Simulation summary

Compound  Case  Theory  Remark  Thermodynamic threshold (T = 0 K) [eV]
dissociative (e,2e) reaction of gas-phase TeOCl leading to neutral TeO and the Cl⁺ ion  -  CCSD(T)//ωB97X-D3(BJ)  not checked against measurements  15.42
gas-phase dissociative ionization e⁻ + Pd(allyl)(OH) → Pd(allyl)⁺ + OH + 2 e⁻  -  ωB97M-V//ωB97X-D3(BJ)  not checked against measurements  9.56
the gas-phase dissociative ionization e⁻ + SnCl2(NH2)2 → SnCl2(NH2)⁺ + NH2 + 2 e⁻  -  r2SCAN-D4//ωB97X-D3(BJ)  not checked against measurements  10.90
gas-phase dissociative ionization e⁻ + Cu(hfac) → Cu + hfac⁺ (rearranged) + 2 e⁻  hfac: hexafluoroacetylacetonato  r2SCAN-D4//ωB97X-D3(BJ)  not checked against measurements  13.88
the gas-phase dissociative electron attachment e⁻ + Mo(MeCp)2 → Mo(MeCp)⁻ + MeCp  -  B2GP-PLYP-D3(BJ)//ωB97X-D3(BJ)  not checked against measurements  4.85
reaction Fe(PF3)2(g) + e⁻ → Fe(PF3)⁺(g) + PF3(g) + 2e⁻  -  r2SCAN-D4//ωB97X-D3(BJ)  not checked against measurements  8.33
gas-phase dissociative ionization e⁻ + SiEt(NMe2)2 → SiEt(NMe2) + NMe2⁺ + 2 e⁻  -  B2GP-PLYP-D3(BJ)//ωB97X-D3(BJ)  not checked against measurements; a ground state's spin is unsure; the ion is taken intact, though it has a lower isomer  11.09
gas-phase dissociative attachment (e + AlCl(OH) → OH⁻ + AlCl)  -  PBE0-D3(BJ)//ωB97X-D3(BJ)  not checked against measurements  1.82
gas-phase electron-impact dissociative ionization e + NbOF2 → NbOF⁺ + F + 2e  -  CCSD(T)//ωB97X-D3(BJ)  not checked against measurements; some of this molecule's thresholds have a large triples correction  14.41
gas-phase dissociative ionization e⁻ + GeCl3(OEt) → GeCl3 + OEt⁺ (rearranged) + 2 e⁻  -  PBE0-D3(BJ)//ωB97X-D3(BJ)  not checked against measurements  9.81
dissociative attachment process e + WF5(NCO) → F + WF4(NCO)⁻ in the gas phase  -  B2GP-PLYP-D3(BJ)//ωB97X-D3(BJ)  not checked against measurements  2.33
the gas-phase dissociative electron attachment e⁻ + ZrCpCl3 → ZrCpCl2 + Cl⁻  -  ωB97M-V//ωB97X-D3(BJ)  not checked against measurements  1.11
the gas-phase dissociative electron attachment e⁻ + WFCl3 → WFCl2 + Cl⁻  -  CCSD(T)//ωB97X-D3(BJ)  not checked against measurements  0.17
gas-phase dissociative ionization e⁻ + Hf(NMe2)3(OH) → Hf(NMe2)3⁺ + OH + 2 e⁻  -  ωB97M-V//ωB97X-D3(BJ)  not checked against measurements  11.07
dissociative attachment process e + SFCl → Cl + SF⁻ in the gas phase  -  CCSD(T)//ωB97X-D3(BJ)  not checked against measurements  0.50
gas-phase dissociative electron attachment e⁻ + aniline → C6H6N⁻ (SMILES [NH]c1ccccc1) + H  -  PBE0-D3(BJ)//ωB97X-D3(BJ)  not checked against measurements  2.28
gas-phase electron-impact dissociative ionization e + TiOBr → TiO⁺ + Br + 2e  -  PBE0-D3(BJ)//ωB97X-D3(BJ)  not checked against measurements  10.89
gas-phase dissociative ionization e⁻ + SiH2(SiMe3) → SiH2⁺ + SiMe3 + 2 e⁻  -  ωB97M-V//ωB97X-D3(BJ)  not checked against measurements  11.50
the gas-phase dissociative ionization e⁻ + Ge(NMe2) → Ge + NMe2⁺ + 2 e⁻  -  r2SCAN-D4//ωB97X-D3(BJ)  not checked against measurements; an atom's spin-orbit lowering may be too small; a ground state's spin is unsure; the ion is taken intact, though it has a lower isomer  11.74
gas-phase dissociative electron attachment e⁻ + Zn(NHtBu) → Zn + NHtBu⁻  -  r2SCAN-D4//ωB97X-D3(BJ)  not checked against measurements  0.23
gas-phase ion-pair formation e⁻ + Ir(MeCp)(cod) → Ir(cod)⁺ + MeCp⁻ + e⁻  cod: 1,5-cyclooctadiene  PBE0-D3(BJ)//ωB97X-D3(BJ)  not checked against measurements  9.16
gas-phase electron-impact dissociative ionization SnF(NH2) + e⁻ → NH2⁺ + SnF + 2e⁻  -  CCSD(T)//ωB97X-D3(BJ)  not checked against measurements  14.49
the gas-phase ion-pair formation e⁻ + Ti(MeCp)I3 → TiI3⁻ + MeCp⁺ + e⁻  -  r2SCAN-D4//ωB97X-D3(BJ)  not checked against measurements; the double hybrid and the other functionals disagree; a ground state's spin is unsure  8.79
dissociation of an isolated VOF3 molecule into VF3 and O⁻ upon capture of a free electron  -  PBE0-D3(BJ)//ωB97X-D3(BJ)  not checked against measurements  3.94